Computed values

A substitutional indium impurity at the magnesium site in MgSnAs$_2$ (space group R3m, No. 160) (1 of 7 replaced) was studied in PET-OMAD-S (machine-learned potential), where its substitution energy equals 0.23 eV.
the (11$\bar{2}$0) PdNiSeTe surface (space group P3m1, No. 156) (5.9 Å thick layer) was studied in DFT-LDA (remark: doubtful: it includes the strain energy of another functional's geometry), where its surface energy equals 0.71 J/m2.
Within TPSS, a substitutional bismuth impurity at the antimony site in Au$_5$Sb (space group R32, No. 155) (1 of 4 replaced) (remark: doubtful: it includes the strain energy of another functional's geometry) is found to have a substitution energy of 0.14 eV.
Within BLYP, the (100) surface of Sc3Pb (space group I4/mmm) (4.3 Å film) is found to have a work function of 2.15 eV.
the (11$\bar{2}$0) AlBN$_2$ surface (space group R3m, No. 160) (5.7 Å thick layer) was studied in DFT (PBEsol), where its electron affinity equals 2.89 eV.
Within DFT (PBEsol), an iron substitutional in nickel (space group Fm$\bar{3}$m, No. 225) (1 of 27 replaced) is found to have a density of states within about 0.4 eV of the Fermi level of 1.372 states/eV per atom, a spin polarisation near the Fermi level of -64.86 %, a net spin moment of the cell of 19.58 μB and a largest spin moment on one atom of 2.735 μB.
pyrite-type palladium diantimonide was studied in DFT (PBEsol), where its density of states within about 0.4 eV of the Fermi level equals 0.337 states/eV per atom.
A 2D form of HfZrSn$_2$S$_8$ (space group Pm, No. 6) (N = 2 layers) was studied in HSE06@PBE, where its ionization energy equals 7.16 eV.
the (100) Mo$_3$B$_2$ surface (space group P4/mbm, No. 127) (9.0 Å thick layer) was studied in r2SCAN meta-GGA (remark: doubtful: it includes the strain energy of another functional's geometry), where its surface energy equals 3.19 J/m2.
the (100) Ga$_2$AlAs$_2$Sb surface (space group Pmn2$_1$, No. 31) (4.1 Å thick layer) was studied in DFT-LDA (remark: doubtful: it includes the strain energy of another functional's geometry), where its surface energy equals 0.63 J/m2.
Within DFT (PBE), S substituting for N (site 3 of 4) in α-Si3N4 (space group P31c) (1 in 16) is found to have a lattice constant a of 7.867 Å, a lattice constant c of 5.749 Å, a mean distance from the doped site to its 3 nearest neighbours of 2.214 Å and a change in volume per atom of 3.369 %.
Within RPBE, the (001) MnP-type nickel monosilicide surface (space group Pnma, No. 62) (8.3 Å thick layer) is found to have a density of states within about 0.2 eV of the Fermi level of 0.440 states/eV per atom.
Within optB88-vdW, a sheet of InGaSe2 (space group R3m) (2 layers) is found to have a mean electron effective mass of 0.15 m_e.
Within PET-MAD-S 1.6 (machine-learned potential), the (11$\bar{2}$0) AgCuAl$_3$ surface (space group P3m1, No. 156) (8.4 Å thick layer) is found to have a surface energy of 1.01 J/m2.
A substitutional copper impurity at the nickel site in Co$_3$Ni$_2$Si$_{10}$ (space group P$\bar{1}$, No. 2) (1 of 4 replaced) was studied in DFT (PBEsol) (remark: doubtful: it includes the strain energy of another functional's geometry), where its substitution energy equals 1.65 eV.
Within DFT (PBEsol), a neutral Si vacancy in GeSiO4 (space group C2221) (24-atom cell) is found to have a net spin moment of the cell of 4 μB and a largest spin moment on one atom of 0.805 μB.
Within PBE+D3(BJ), a substitutional arsenic impurity at the selenium site (next to 3 W) in TaWSe$_4$ (space group P$\bar{6}$m2, No. 187) (1 of 16 replaced) is found to have a substitution energy of 1.49 eV.
Within PET-MAD-S 1.6+D3(BJ) (machine-learned potential), GaBP2 (space group R3m) is found to have a volume of 15.5 Å³/atom.
Within DFT-LDA, a 2D form of 1T-platinum diselenide (N = 3 layers) (remark: doubtful) is found to have a density of states within about 0.2 eV of the Fermi level of 0.176 states/eV per atom.
Within HSE06 hybrid DFT, a 2D form of Sn$_2$GeSe$_6$ (space group C2/m, No. 12) (N = 3 layers) is found to have a computed smallest direct gap of 0.933 eV.
A 2D form of niobium diselenide (space group P6$_3$/mmc, No. 194) (number of layers: 1) was studied in PET-OMAD-S (machine-learned potential) (remark: doubtful: it includes the strain energy of another functional's geometry), where its formation energy equals -0.86 eV/atom.
Within r2SCAN meta-GGA, the (001) Ta$_2$NbC$_3$ surface (space group Immm, No. 71) (14.1 Å thick layer) is found to have a surface energy of 3.55 J/m2.
Within DFT-LDA, a 2D form of SnPS$_3$ (space group R$\bar{3}$, No. 148) (number of layers: 1) is found to have an ionization energy of 5.81 eV.
Within DFT (PBE), a substitutional carbon impurity at the nitrogen site (site 4 of 8) in GeSi$_2$N$_4$ (space group Pm, No. 6) (C doping level: 6.25%) is found to have a computed widest gap near the Fermi level of 2.454 eV and a computed gap between filled and empty levels of 0.378 eV.
The (11-20) surface of WSiC2 (space group P3m1) (4.6 Å film) was studied in PET-OMat-S (machine-learned potential), where its surface energy equals 2.04 J/m2.
Within DFT (PBE), the (10$\bar{1}$0) alpha-gallium nitride surface (11.0 Å thick layer) is found to have an ionization energy of 5.73 eV. Experiment gives GaN (P63mc) an ionisation energy of 7.5 eV (p-type; sum of electron affinity and band gap).
Within r2SCAN meta-GGA, the (11$\bar{2}$0) trigonal barium disilicide surface (6.1 Å thick layer) is found to have a density of states within about 0.2 eV of the Fermi level of 0.538 states/eV per atom.
rock-salt indium nitride (space group Fm$\bar{3}$m, No. 225) was studied in DFT (PBEsol), where its density of states within about 0.4 eV of the Fermi level equals 0.027 states/eV per atom.
the (11$\bar{2}$0) NaNbO$_2$ surface (space group P6$_3$/mmc, No. 194) (6.0 Å thick layer) was studied in revPBE, where its work function equals 1.81 eV.
A substitutional copper impurity at the nickel site in FePt$_2$Ni (space group P4/mmm, No. 123) (1 of 8 replaced) was studied in SevenNet-l3i5 (machine-learned potential) (remark: not the ground state), where its substitution energy equals 0.07 eV.
the (010) CoPtNiAl$_3$ surface (space group Amm2, No. 38) (6.2 Å thick layer) was studied in DFT (PBEsol), where its density of states within about 0.2 eV of the Fermi level equals 0.546 states/eV per atom and its spin polarisation near the Fermi level equals 0.88 %.
A neutral missing silver atom in Ag$_2$In$_3$ (space group P$\bar{3}$m1, No. 164) (30-site supercell) was studied in DFT (PBEsol) (remark: doubtful), where its density of states within about 0.4 eV of the Fermi level equals 0.340 states/eV per atom.